First-principles data

formula; symmetry; system; functional; remark; result
magnesia; Fm-3m; complex of a N atom occupying an O lattice site and an O-site vacancy, at the lowest point of the migration energy curve; DFT-r2SCAN; "a rival form or path lies close; not checked against measurements"; "lowest of the three principal elastic dipole components, charge -1, Fermi level pinned to the VBM (positive = lattice dilation) 6.6 eV; middle eigenvalue of the elastic dipole tensor, charge state -1, EF at the valence band maximum (positive for lattice expansion) 7.4 eV; elastic dipole tensor, max. principal value (q = -1, EF at VBM, > 0 for expansion) 7.5 eV"
vanadium on Mo's site beside O on Te's site in free-standing monolayer 2H-MoTe2; -; -; rev-vdW-DF2; "a lower bound, as the guest's own compounds aren't counted; not checked against measurements"; "defect formation energy (DFE) for charge state 0 (Mo-rich, V source: bcc V, O source: O2 gas) -2.32 eV; defect formation energy (DFE) for charge state 0 (Te-rich, V source: bcc V, O source: O2 gas) -2.59 eV"
amorphous In-Ga-Zn-O (In:Ga:Zn = 3:1:1); -; "In atom (with a share of the trapped electrons; neighbours O at 2.06, 2.20, 2.27 and 2.40 Å; nearest metal Zn at 2.57 Å; 1.93 Å from the defect) at an O vacancy (charge 0; the missing O was bonded to 2 In and 2 Zn; nearest metals Zn at 1.5 Å, In at 1.9 Å, In at 2.3 Å, Zn at 2.3 Å and Zn at 3.5 Å)"; LAK ΔSCF on r2SCAN geometries; "not checked against measurements; a learned potential made the glass; it may ionize in a larger cell"; In 3d BE shift vs. mean In BE of the defect-free film -0.48 eV
reaction Hf(N(CH3)2)(NH2)(Cp)* → Hf(NH2)(Cp)* + N(CH3)2* on Hf/N-terminated HfN(100); -; -; optB88-vdW//rev-vdW-DF2; the same calculation in rev-vdW-DF2 missed its lab check; forward activation barrier from the adsorbed reactant 1.07 eV